Calculated properties

Crystal  Symmetry  System  Method  Remark  Result
Ti₂CN  I4₁/amd, tetragonal  B trapped at a vacancy of Ti, B in V_Ti (1 N, 2 C nearby), solution energy with vacancy formation, B from B₂H₆, H₂ released, μ_Ti = elemental Ti  PBEsol on rescaled r2SCAN geometries  not checked against measurements  solution energy E_sol excluding zero-point energy 5.06 eV; solution energy including r2SCAN zero-point energy 4.75 eV
m-ZrO₂  -  silver incorporated on the zirconium sublattice, net magnetization 1 μB (q = -2), 0 μB (q = -3)  r2SCAN + one-dimensional multiphonon theory with HSE06 coupling  such values missed their lab check badly, and real capture can be far faster  σn(T = 300 K) for direct multiphonon capture of an electron at a defect of charge -2 1.6e-21 cm²
HCOOH adsorbed on Ru(0001) precovered with 1.3 dmbd per nm²  -  1.59 nm² cell, dmbd: 2,3-dimethylbutadiene  optB88-vdW//rev-vdW-DF2  the same calculation in rev-vdW-DF2 missed its lab check on clean surfaces; the clean surface's cell may differ in width  shift in adsorption energy vs. the clean surface (positive if weaker) 0.08 eV
Al–O bond cleavage by H₃PO₄ in the aluminum silicate cluster model Al(OH)₂(H₂O)-OSi(OH)₃ in aqueous solution  -  plus 3 explicit H2O, etchant conc. 1 M, route beginning with attachment of the incoming group to the metal  PBE0-D3(BJ)/SMD//B3LYP-D4  this method missed its lab check; includes the metal's uptake of water; the metal may hold too few waters; forms with a further bridge, which can be much lower, were left out  IM3 free energy (ΔG) measured from the separate reactants at 25 °C with a new group other than water attached to the metal before bond cleavage -31.3 kJ mol⁻¹; Gibbs energy ΔG of the post-reactive complex relative to the reactants at infinite separation (25 °C) -31.2 kJ mol⁻¹
ZrSiO₄  I4₁/amd, tetragonal  vacancy on the oxygen sublattice, net magnetization 0 μB (q = 0), 1 μB (q = -1)  r²SCAN  from an extrapolated curve; such barriers missed their lab check, and real ones can be far lower  classical electron trapping barrier from configuration-coordinate potential energy curves, defect charge 0 before capture 0.07 eV; Marcus barrier for electron capture in charge state 0 0.08 eV
aqueous species Fe(C₇H₄O₃)(H₂O)₄⁺  -  octahedral, sextet, ligand bound by 1 carboxyl O and 1 phenolic O; ligand, in any protonation state: salicylate  ωB97M-V/SMD//B3LYP-D4 with no outer waters  -  IAO-derived charge on the iron atom 1.89 e; intrinsic atomic orbital charge on the salicylate ligand -1.35 e; average H2O ligand charge (IAO) 0.11 e; partial charge on the most positive H atom from intrinsic atomic orbital analysis 0.445 e; electron spin population at the iron centre 4.29
ruthenium diffusion along the Σ11 (113)[1-10] symmetric tilt grain boundary in face-centered cubic rhodium  -  -  GGA-PBEsol  the same calculation in r2SCAN missed its lab check; not relaxed in its magnetic state  E_seg relative to the most stable bulk Rh site (negative = bound) -0.01 eV
RuAl  Pm-3m, cubic  randomly placed F atoms on Ru sites, Ru-site fraction 24%, overall site fraction 11.8/100, no phonons, direction-averaged  r2SCAN + Kubo-Greenwood on PBEsol geometries  the lattice partly rebuilt itself on relaxing  ρ0 158 μΩ cm; specific residual resistivity of the defects ρ0/c 13 μΩ cm per % of sites
the second transition state in the aqueous cleavage of the Si-C bond of Si(OSiH3)(OH)2-CH3 (a cluster model of a low-k organosilicate) by HF with H3O⁺  -  3 further explicit waters, etchant at 1 mol/L, its parts already together, associative path; at this point: Si-C breaks and 2 H transfers  ωB97M-V/SMD//B3LYP-D4  -  Wiberg bond order between the central Si and the leaving C 0.46; IAO charge on the central Si atom 1.89 e; IAO atomic charge on the departing C atom -0.88 e
baddeleyite-type HfO₂  -  pair made of nitrogen incorporated on the oxygen sublattice and a lithium interstitial, charge -1, spin 1/2, on the O site with 4 Hf at a mean 2.20 Å, about C1 symmetry, nucleus: Hf with 6 O at 2.07 to 2.30 Å, 1 N at 2.16 Å and 1 Li at 2.68 Å, 3.34 Å from the atom with the most spin  r2SCAN on HSE06 geometries  hardly checked against measurements for such a metal; this charge is never the stable one; the orbital term is left out, and may be large; the isotropic part lacks core polarization  isotropic hyperfine coupling constant of ¹⁷⁷Hf -15.6 MHz; axial part (A∥ − A_iso)/2 of the ¹⁷⁷Hf hyperfine tensor 4.16 MHz
AlN  P63mc  ordered alloy with O on 1 of 8 N sites, wurtzite structure, neutral Al8N7O cell of symmetry Cm, in shear on (10-10) along [-12-10], other stresses relaxed  r²SCAN  the cell distorts with no load, and only one orientation of that was followed  ε⊥ (normal to the slip plane) at shear strain γ = 21% 3.6 %; ε⊥ (normal to the slip plane) at shear strain γ = 22.6% 3.9 %; ε⊥ (normal to the slip plane) at shear strain γ = 24.5% 4.2 %
zinc-blende InP  -  tantalum incorporated on the indium sublattice, net magnetization 0 μB (q = +2), 1 μB (q = +1)  r²SCAN  such energies were too low in their lab check  vertical emission energy for radiative electron capture at charge state +2 0.50 eV; vertical optical ionization energy, electron to the conduction band, initial charge state +1 0.76 eV; vertical PL energy, valence band hole captured by the defect at q = +1 0.27 eV; E_abs for hole photoemission to the valence band from q = +2 (vertical) 0.53 eV
an O vacancy with added H and F near the interface of monoclinic HfO2(001) on amorphous SiO2  -  0.2 Å into the monoclinic HfO2 from interface 1  HSE  one site in one model  net spin moment, q = -1 1 Bohr magnetons; Hirshfeld spin moment of the Si atom carrying the most spin, charge state -1 0.63 Bohr magnetons
Pt(CH3)3Cp adsorbed on Si-terminated PtSi(011) (axes b < a < c) precovered with 17.7 Pt per nm²  -  surface cell area 1.58 nm²  r2SCAN+rVV10//rev-vdW-DF2  the same calculation in rev-vdW-DF2 missed its lab check on clean surfaces  formation energy (against Pt(CH3)3Cp(g)) -2.18 eV
H-passivated Ge(111)  -  reaction GeCl2(g) + H* → GeHCl2* (insertion in a surface bond) at a surface Ge atom, 1.25 nm² surface cell  HSE06-D3(BJ)//r2SCAN+rVV10  not checked against measurements  activation barrier relative to the adsorbed state 1.06 eV; ETS − E(separated reactants) 0.39 eV; activation energy for the back reaction 1.72 eV; overall energy barrier (largest rise from any state to a later one) 1.06 eV
α-cristobalite-phase SiO₂(101) with 4.9 surface Si-H species per nm²  -  surface Si atom (bonded to 3 O, and to O of the adsorbate; 0.1 Å below the adsorbate-free surface's top heavy atom) beside reacted O2 (turned into HO2 (with H from the slab, on Si)), surface coverage 0.61 nm⁻²  HSE06 ΔSCF on r2SCAN+rVV10 geometries  its lab check passed, but had no case like this; other products may be lower  Si 2p3/2 BE (vs. E_vac of the adsorbate-free surface, one-point calibration to experiment) 108.38 eV; Si 2p3/2 binding energy shift relative to the substrate peak 0.03 eV
InGaZnO₄  P2/m, monoclinic  pair made of aluminum incorporated on the gallium sublattice and a vacancy on the zinc sublattice, ordered cations, spin moment of 1 μB in the -1 charge state and 0 μB in the -2 charge state  r²SCAN  one charge is never the lowest (negative U)  mass-weighted lattice relaxation ΔQ between the -1 and -2 charge states 1.04 amu^½ Å; max. atomic displacement, -1/-2 0.07 angstrom
rutile GeO2  P42/mnm  Si on Ge's site next to a vacancy of O, charge +2, C2v symmetry  r²SCAN  -  defect bond length d_Si-O (shortest) 1.658 angstrom; total spin magnetic moment 0 Bohr magnetons
3C-SiC  F-43m  Au on Si's site, 3C polytype, charge 0, spin 3/2, about Td symmetry, nucleus: Si with 4 C at 1.88 to 1.89 Å, 5.34 Å from the atom with the most spin, mean of 12 alike  HSE  the isotropic part lacks core polarization  ²⁹Si principal hyperfine coupling constant (smallest in magnitude) 0.42 MHz; ²⁹Si A-tensor principal component of second-largest magnitude 0.77 MHz; ²⁹Si principal hyperfine coupling constant of largest magnitude 0.81 MHz
amorphous In-Zn-O with In:Zn = 2:1  -  In atom (bonded to 6 O; to 4 O without the defect; 3.95 Å from the defect) at an O vacancy (charge 0; the missing O was bonded to 3 In; nearest metals In at 1.7 Å, In at 2.1 Å, In at 3.4 Å, In at 3.6 Å and In at 3.8 Å)  HSE06 on r2SCAN geometries  such values missed their lab check, which had only other elements; a learned potential made the glass; it may ionize in a larger cell  ¹¹⁵In quadrupolar coupling constant C_Q 267 MHz
cubic Y2O3  Ia-3  F on O's site next to Hf on Y's site, charge -2, spin 1, on the Y site with 6 O at a mean 2.28 Å, about C1 symmetry, nucleus: Y with 6 O at 2.24 to 2.39 Å, 3.79 Å from the atom with the most spin  HSE  hardly checked against measurements for such a metal; the orbital term is left out, and may be large; the isotropic part lacks core polarization  ⁸⁹Y hyperfine A-tensor eigenvalue of smallest magnitude -9.34 MHz; ⁸⁹Y hyperfine A-tensor eigenvalue of second-largest magnitude -9.88 MHz; largest-magnitude principal component of A(⁸⁹Y) -14.1 MHz
Mo at the coincidence interface of Cu(111) with Si-terminated 3C-SiC(111)  -  one solute atom per 0.72 nm², matched at 13:9 surface cells, rotated by 13.9°, SiC strained by -1.4% and -1.4%  r²SCAN  this method missed its lab check; an idealized interface, with no sites tried inside the SiC; the conductor would break within itself first  free-surface minus interface segregation energy per solute atom (Rice-Wang, negative = embrittling), with the solute on the Cu fracture surface 1.10 eV; Δ(2γ_int), solute on the Cu fracture surface 0.24 J/m2
clean InN(0001)-2×2 with In adatoms  -  reaction SiH2Cl2(g) → SiH2Cl* + Cl* (dissociative adsorption; SiH2Cl goes to the In adatom and Cl to the In rest atom) at an adatom and the nearest rest atom (bare In and bare In), 1.30 nm² cell  r2SCAN+rVV10  -  difference in zero-point energy between the transition state and the adsorbed state -0.04 eV; ΔZPE of the transition state relative to the separated reactants -0.03 eV; zero-point vibrational contribution to ΔE_ads in the pre-reaction state 0.01 eV
amorphous In-Zn-O with In:Zn = 1:2  -  Zn atom (bonded to 4 O; 2.55 Å from the defect) at interstitial H (charge -1; as a hydroxyl; nearest metals Zn at 2.3 Å, In at 2.4 Å, Zn at 2.5 Å, Zn at 2.6 Å and In at 3.1 Å)  LAK on r2SCAN geometries  such values missed their lab check; a learned potential made the glass; it may ionize in a larger cell; metals trap two of the electrons, and in HSE06 such forms are almost never as stable as charge +1; includes a lasting rearrangement of the glass  ⁶⁷Zn quadrupole coupling C_Q (eQV_zz/h) 24.4 MHz
TiSi  Pnma  interstitial S, under 1 bar each of H2S and H2, if no compound forms  RPBE on rescaled r2SCAN geometries  not checked against measurements  log₁₀ ceq (dissolved S atoms per host atom, T = 100 °C) -46.2; log₁₀ ceq (dissolved S atoms per host atom, T = 400 °C) -27.0; log₁₀ ceq (dissolved S atoms per host atom, T = 800 °C) -17.9
substitutional P on an In site near the Al₂O₃/InP(001) interface with In-terminated InP  -  0.9 Å into the InP from interface 1, the upper cation-terminated (001) face of InP against Al2O3, at a site bonded to 2 O + 2 P, Fermi level at the VBM of InP, against black P and tetragonal In  r²SCAN  one site in one model; not checked against measurements  defect formation energy in charge state +2 -0.83 eV
Ru at the Σ3 (112)[1-10] symmetric tilt grain boundary in bcc W  -  one solute atom per 0.74 nm²  RPBE  the same calculation in r2SCAN missed its lab check  ΔE_seg for the most stable segregation site, bulk W substitutional reference (negative = attractive) -0.58 eV
polar orthorhombic (Pca21) Hf0.5Zr0.5O2 with Pr on 12.5% of the cation sites and compensating vacancies on 3.12% of the O sites  -  stress-free, one quasi-random Hf14Zr14Pr4O62 cell, single domain, axis 1 the long one and 3 along the polarization as counted from fluorite  r2SCAN+rVV10  not checked against measurements  piezoelectric strain coefficient d33 -2.1 pm/V; piezoelectric strain coefficient d31 0.8 pm/V; piezoelectric strain coefficient d32 -2.9 pm/V; piezoelectric strain coefficient d15 2.8 pm/V; piezoelectric strain coefficient d24 9.5 pm/V; piezoelectric strain coefficient d33,f of a laterally clamped film, along c -2.90 pm/V
bare TiO₂(110) in the rutile structure  -  ordered monolayer of the carboxylic acid C19H38O2 (R-COOH → RCOO* + H*, R = octadecyl, H* on a surface anion)  optB88-vdW on rev-vdW-DF2 geometries  not checked against measurements; sensitive to the slab's thickness; a small difference, which magnifies errors; at one density or more, not every molecule is bonded to the surface; at one density or more, protons moved, so the layer isn't quite the equation's product  ΔE_rxn per additional molecule for a coverage change from 3.49 to 5.23 nm⁻² (exothermic if negative) -3.1 eV
amorphous In-Ga-O with In:Ga = 1:2  -  Ga atom (with a share of the trapped electrons; neighbours O at 1.85, 1.93 and 2.02 Å; nearest metal Ga at 2.47 Å; 1.75 Å from the defect) at an O vacancy holding one H (charge -1; as H on metal; the missing O was bonded to 2 Ga; nearest metals Ga at 1.4 Å, Ga at 1.7 Å, Ga at 2.6 Å, In at 2.9 Å and In at 3.5 Å)  r²SCAN  such values missed their lab check; a learned potential made the glass; metals trap two of the electrons, and in HSE06 such forms are almost never as stable as charge +1; the sign means little, as η is near 1  NQCC C_Q for Ga-71 -29.8 MHz; quadrupolar asymmetry parameter ηQ 0.93
TaC  Fm-3m  Sb migration by the vacancy mechanism, on C's site, paired with a vacancy of C, rich limits set by the pure elements or spontaneous vacancies, ignoring other compounds  PBEsol on r2SCAN geometries  the same calculation in r2SCAN missed its lab check; may not be converged with the cell's size; diffusion in real samples may be far faster  activation energy for diffusion including vacancy formation in the tantalum-rich limit 3.43 eV; activation energy for diffusion including vacancy formation in the carbon-rich limit 3.86 eV
am-In₂O₃  -  O atom (bonded to 4 In; 3.63 Å from the defect) at an O vacancy holding two H (charge +2; as one H on metal and a hydroxyl; the missing O was bonded to 4 In; nearest metals In at 2.1 Å, In at 2.1 Å, In at 2.4 Å, In at 2.6 Å and In at 3.5 Å)  HSE06 on r2SCAN geometries  such values missed their lab check; a learned potential made the glass  ¹⁷O QCC (C_Q) 4.61 MHz